Simulation summary

Q: What does RPBE give for Ti at the (20-21)[1-210] symmetric tilt grain boundary in hcp Ru (one solute atom per 0.72 nm²) (remark: the same calculation in r2SCAN missed its lab check)?
A: The ΔE_seg for the most stable segregation site, bulk Ru substitutional reference (negative = attractive) is -0.48 eV.